Simulation summary

formula & space group & method & remark & electron effective mass m* [m0] \\
\hline
Ca3SnSe4 & Cmmm & LDA (VWN) & doubtful & 0.43 \\
In4AsPSb2 & I-4 & r²SCAN & doubtful: the gap is so narrow that the bands may be inverted & 0.02 \\